formula, symmetry, functional, remark, formation enthalpy [eV/atom], experimental value
orthorhombic SrZnHgAl₂, "Cmcm, no. 63", PBEsol, -, -0.34, -
Rb2NaNbO4, I-42m, HSE06, -, -2.15, -
tetragonal Sc₄BiSb₃Se₄, "I4mm, no. 107", r²SCAN, -, -1.23, -
trigonal CaMgPd₂Ge₂, "P-3m1, no. 164", PET-OMAD-S (machine-learned potential), -, -0.72, -
hexagonal ZrNiCuAl, "P-6m2, no. 187", PET-OMat-S (machine-learned potential), -, -0.50, -
Sc3AlO, Pm-3m, RPA@r2SCAN, -, -1.50, -
monoclinic Ru₄CuPtAl₆, "C2/m, no. 12", PBEsol, -, -0.75, -
MgPtCuIn, F-43m, LDA, -, -0.43, -
Zr2SSe3, P-3m1, BEEF-vdW, -, -1.41, -
Sr2P2O7, C2/m, r²SCAN, -, -2.96, -
monoclinic TaNbGaB, "Cm, no. 8", optB88-vdW, doubtful: it includes the strain energy of another functional's geometry, -0.44, -
rhombohedral SnGe₉, "R3m, no. 160", PBEsol, -, 0.03, -
monoclinic Ti₂HfMoC₄, "P2/m, no. 10", AM05, doubtful: it includes the strain energy of another functional's geometry, -0.69, -
tetragonal Nb₂VMn₃, "P4/mmm, no. 123", r2SCAN+rVV10, -, -0.04, -
CaAl2Cu4, I4/mmm, r2SCAN-L, doubtful: it includes the strain energy of another functional's geometry, -0.25, -
tetragonal Li₂O, "P4₂/mnm, no. 136", PBEsol, -, -1.83, "Li2O (cubic, Fm-3m): formation enthalpy = -597.9 kJ/mol (298.15 K)"
tetragonal YTaGa, "P4/nmm, no. 129", PBEsol, -, -0.38, -
rhombohedral CaAgSCl, "R3m, no. 160", r2SCAN+rVV10, -, -1.61, -
hexagonal CaAg₃B, "P-6m2, no. 187", r²SCAN, -, 0.28, -
rhombohedral CdHg₃SeTe₃, "R3m, no. 160", optB88-vdW, doubtful: it includes the strain energy of another functional's geometry, -0.16, -
tetragonal Ir₄GeSi, "P4mm, no. 99", PBEsol, -, -0.06, -
rhombohedral CAsO₃, "R-3m, no. 166", LDA, -, -1.20, -
hexagonal InGaAlN₃, "P6₃mc, no. 186", r²SCAN, -, -0.69, -
Cu2InSnSb2, R3m, OFR2, doubtful: it relaxed to a cell whose proportions differ from the given one's by over 8%, 0.06, -
orthorhombic LiH₂I, "Pmmn, no. 59", r2SCAN+D3(BJ), -, -0.75, -
orthorhombic MgSiPAs, "I2₁2₁2₁, no. 24", r²SCAN, -, -0.47, -
In5P2AsSb2, R3m, optB86b-vdW, doubtful: it includes the strain energy of another functional's geometry, -0.09, -
monoclinic GaVO₄, "C2/m, no. 12", r²SCAN, -, -2.31, -
trigonal KIrSe₂, "P-3m1, no. 164", optB88-vdW, -, -0.66, -
orthorhombic CsPbBr₂Cl, "Cmc2₁, no. 36", r²SCAN, -, -1.66, -
monoclinic ZrSeS₄, "P2/m, no. 10", vdW-DF3-opt2, doubtful: it includes the strain energy of another functional's geometry, -0.76, -
WV3N4, Pmm2, PBEsol, -, -1.18, -